Computed values

Ta3Si2 (P4/mbm, #127), neutral Ta vacancy (V_Ta) (6-fold site), Si-rich limit, 30-atom supercell
functional: HSE06
remark: doubtful: it includes the strain energy of another functional's geometry
formation energy E_f: 1.00 eV